Calculated properties

Within rSCAN, CsRbSiH6 [F-43m] (remark: doubtful: it includes the strain energy of another functional's geometry) is found to have a ΔE$_{mix}$ vs. Fm-3m Cs$_{2}$SiH$_{6}$ and Fm-3m Rb$_{2}$SiH$_{6}$ of 5.513 meV/atom.